Simulation summary

crystal  symmetry  system  method  remark  surface energy [J/m²]
Fe8N  I4/mmm, tetragonal  (101) face, d_slab = 4.1 Å  r2SCAN meta-GGA  -  2.50
CuTa5  C2/m, monoclinic  (110) face, d_slab = 12.8 Å  EAM (force field)  -  2.42
BiFO3S  P21/m, monoclinic  (010) face, d_slab = 14.2 Å  HSE12+SOC  doubtful: it includes the strain energy of another functional's geometry  0.22
BCrW  Immm, orthorhombic  (100) face, d_slab = 9.1 Å  HSE06 hybrid DFT  doubtful: it includes the strain energy of another functional's geometry  4.36
WCr  Imma  (001) surface, 17.0 Å film  DFT (PBEsol)  -  3.39
PdAg2F5  C2/c  (110) surface, 9.6 Å film  DFT (PBEsol)  -  0.28
CoFe3Mn3  R3m, rhombohedral  (11-20) face, d_slab = 4.9 Å  MEAM (force field)  not the ground state  1.91
Ba3Ge4Pd2  C2/m, monoclinic  (110) face, d_slab = 15.9 Å  HSE06 hybrid DFT  doubtful: it includes the strain energy of another functional's geometry  0.70
Cd3MgSe3Te  P3m1, trigonal  (11-20) face, d_slab = 10.9 Å  HSE06 hybrid DFT  -  0.26
Ta2MoGe2Si4  C2  (001) surface, 6.6 Å film  DFT (PBEsol)  -  2.20
IrPt8  I4/mmm, tetragonal  (110) face, d_slab = 5.9 Å  r²SCAN+SOC  doubtful: it includes the strain energy of another functional's geometry  1.98
O8SrV3  C2/m, monoclinic  (100) face, d_slab = 8.6 Å  HSE06 hybrid DFT  doubtful: it includes the strain energy of another functional's geometry  1.05